DFT results

Within PET-OMat-S+D3(BJ) (machine-learned potential), a neutral In vacancy (site 2 of 4) in In4P3Sb (P1) (32-atom cell, from the pure elements) is found to have a ΔE$_{f}$ of 1.75 eV.